DFT results

Q: What does r²SCAN+U give for Ba4FeTaO8 (Cmmm, orthorhombic)?
A: The gap slope with pressure is 0.3 meV/GPa, the computed gap slope with log volume is -0.04 eV, the computed least direct gap slope with log volume is -0.17 eV, the log moment slope with log volume is 0.03 and the hydrostatic bulk modulus is 111 GPa.

Task: estimate the r²SCAN+U result for hexagonal Cs2NaFeF6.
Answer: gap slope with pressure 12.8 meV/GPa, computed gap slope with log volume -0.50 eV, computed least direct gap slope with log volume -0.50 eV, log moment slope with log volume 0.00 and hydrostatic bulk modulus 38.8 GPa

Q: What does r2SCAN give for AgZn3InS5 (P1, triclinic)?
A: The gap slope with pressure is 42.0 meV/GPa, the computed gap slope with log volume is -2.93 eV, the computed least direct gap slope with log volume is -2.93 eV and the hydrostatic bulk modulus is 69.8 GPa.

Q: What does r²SCAN+rVV10 give for TeSe2O6 (R3, rhombohedral)?
A: The gap slope with pressure is -84.8 meV/GPa, the computed gap slope with log volume is 2.28 eV, the computed least direct gap slope with log volume is 2.30 eV and the hydrostatic bulk modulus is 26.9 GPa.

Task: estimate the r2SCAN result for half-Heusler HoNiBi (remark: 4f levels left out).
Answer: gap slope with pressure 3.8 meV/GPa, computed gap slope with log volume -0.35 eV, computed least direct gap slope with log volume -8.54 eV and hydrostatic bulk modulus 91.2 GPa

Q: What does r2SCAN give for thoreaulite (SnTa2O6)?
A: The gap slope with pressure is -25.8 meV/GPa, the computed gap slope with log volume is 3.10 eV, the computed least direct gap slope with log volume is 3.27 eV and the hydrostatic bulk modulus is 120 GPa.

Q: What does r²SCAN+U give for ZrVO4 (I41md)?
A: The gap slope with pressure is -7.9 meV/GPa, the computed gap slope with log volume is 1.70 eV, the computed least direct gap slope with log volume is 1.46 eV, the log moment slope with log volume is 0.41 and the hydrostatic bulk modulus is 214 GPa.

Task: estimate the r2SCAN result for Cu2InGaS4 (I-4, tetragonal).
Answer: gap slope with pressure 53.5 meV/GPa, computed gap slope with log volume -4.24 eV, computed least direct gap slope with log volume -4.24 eV and hydrostatic bulk modulus 79.3 GPa

Task: estimate the r2SCAN result for Ca2PtO4 (Pbam, orthorhombic).
Answer: gap slope with pressure 5.2 meV/GPa, computed gap slope with log volume -0.68 eV, computed least direct gap slope with log volume -1.20 eV and hydrostatic bulk modulus 131 GPa

Task: estimate the r2SCAN result for NaCN2H (Pbcm, orthorhombic).
Answer: gap slope with pressure 109 meV/GPa, computed gap slope with log volume -3.12 eV, computed least direct gap slope with log volume -3.12 eV and hydrostatic bulk modulus 28.6 GPa

Task: estimate the r2SCAN result for half-Heusler HfRhSb.
Answer: gap slope with pressure 9.2 meV/GPa, computed gap slope with log volume -1.42 eV, computed least direct gap slope with log volume -6.13 eV and hydrostatic bulk modulus 155 GPa

Q: What does r2SCAN give for SrCa(CO3)2 (Pmc21)?
A: The gap slope with pressure is 44.2 meV/GPa, the computed gap slope with log volume is -3.38 eV and the hydrostatic bulk modulus is 76.5 GPa.

Q: What does r²SCAN+rVV10 give for C4H12N6O3 (P-1, triclinic)?
A: The gap slope with pressure is -135 meV/GPa, the computed gap slope with log volume is 1.92 eV, the computed least direct gap slope with log volume is 1.89 eV and the hydrostatic bulk modulus is 14.2 GPa.

Task: estimate the r²SCAN+rVV10 result for C9H16B9CoP2 (P-1).
Answer: gap slope with pressure -113 meV/GPa, computed gap slope with log volume 1.25 eV, computed least direct gap slope with log volume 1.43 eV and hydrostatic bulk modulus 11.1 GPa

Task: estimate the r²SCAN+U result for MgMo2O5 (Cmcm).
Answer: gap slope with pressure -14.1 meV/GPa, computed gap slope with log volume 2.31 eV, computed least direct gap slope with log volume 2.42 eV, log moment slope with log volume 0.24 and hydrostatic bulk modulus 164 GPa

Task: estimate the r²SCAN+U result for FeWO3F2 (Cmcm, orthorhombic).
Answer: gap slope with pressure -33.7 meV/GPa, computed gap slope with log volume 3.29 eV, computed least direct gap slope with log volume 3.29 eV, log moment slope with log volume 0.04 and hydrostatic bulk modulus 97.6 GPa